DFT results

[transition-state theory on r2SCAN+rVV10] lone Ru adatom on an Ni-doped Ru(0001) surface (1/4 of top-layer sites substituted) (remark: not checked against measurements; the added element's arrangement is assumed): hop frequency per pathway in the easiest direction at 25 °C = 6.5 s⁻¹, hop frequency per pathway in the easiest direction at 100 °C = 1600 s⁻¹, hop frequency per pathway in the easiest direction at 250 °C = 870000 s⁻¹, hop frequency per pathway in the easiest direction at 400 °C = 2.8e+07 s⁻¹
[transition-state theory on r2SCAN+rVV10] single Ru adatom on TiN(111) with 1 ML of O occupying the sites of the next N layer (remark: this method missed its lab check on barriers; an idealized termination): hop frequency per pathway in the easiest direction at 25 °C = 2.5 s⁻¹, hop frequency per pathway in the easiest direction at 100 °C = 730 s⁻¹, hop frequency per pathway in the easiest direction at 250 °C = 460000 s⁻¹, hop frequency per pathway in the easiest direction at 400 °C = 1.6e+07 s⁻¹
[transition-state theory on r2SCAN+rVV10] a single Zn adatom on bare α-quartz SiO2(0001), closed by siloxane bridges (remark: this method missed its lab check on barriers; the prefactor is assumed, and may be tenfold off; only a scale, as the barrier is under 3 kT): hop frequency per pathway in the easiest direction at 25 °C = 2.9e+12 s⁻¹, hop frequency per pathway in the easiest direction at 100 °C = 4.2e+12 s⁻¹, hop frequency per pathway in the easiest direction at 250 °C = 7e+12 s⁻¹, hop frequency per pathway in the easiest direction at 400 °C = 9.9e+12 s⁻¹
[transition-state theory on PBEsol] isolated Cu adatom on Rh(111) under 3% biaxial compressive strain (remark: not checked against measurements; only a scale, as the barrier is under 3 kT): hop frequency per pathway in the easiest direction at 250 °C = 1.7e+11 s⁻¹, hop frequency per pathway in the easiest direction at 400 °C = 2.9e+11 s⁻¹
[transition-state theory on RPBE with PBEsol's prefactor] single ruthenium adatom on Ta(110) whose surface layer is a quarter Cr (remark: not checked against measurements; the added element's arrangement is assumed): hop frequency per pathway in the easiest direction at 25 °C = 3.1e-06 s⁻¹, hop frequency per pathway in the easiest direction at 100 °C = 0.012 s⁻¹, hop frequency per pathway in the easiest direction at 250 °C = 140 s⁻¹, hop frequency per pathway in the easiest direction at 400 °C = 26000 s⁻¹
[transition-state theory on RPBE with PBEsol's prefactor] lone Cu ad-atom on Pd(100) (remark: the same calculation in r2SCAN+rVV10 missed its lab check on barriers; the slab's magnetism may be an artefact): hop frequency per pathway in the easiest direction at 25 °C = 200 s⁻¹, hop frequency per pathway in the easiest direction at 100 °C = 23000 s⁻¹, hop frequency per pathway in the easiest direction at 250 °C = 5.3e+06 s⁻¹, hop frequency per pathway in the easiest direction at 400 °C = 1.1e+08 s⁻¹
[transition-state theory on rev-vdW-DF2 with r2SCAN+rVV10's prefactor] Mo/MgO(100) (single adatom, bare surface) (remark: the same calculation in r2SCAN+rVV10 missed its lab check on barriers): hop frequency per pathway in the easiest direction at 25 °C = 3.4e+09 s⁻¹, hop frequency per pathway in the easiest direction at 100 °C = 1e+10 s⁻¹, hop frequency per pathway in the easiest direction at 250 °C = 3.6e+10 s⁻¹
[transition-state theory on RPBE with r2SCAN+rVV10's prefactor] a single Ru adatom on W(100) (remark: the same calculation in r2SCAN+rVV10 missed its lab check on barriers): hop frequency per pathway in the easiest direction at 25 °C = 3.6e-10 s⁻¹, hop frequency per pathway in the easiest direction at 100 °C = 8.9e-06 s⁻¹, hop frequency per pathway in the easiest direction at 250 °C = 0.89 s⁻¹, hop frequency per pathway in the easiest direction at 400 °C = 530 s⁻¹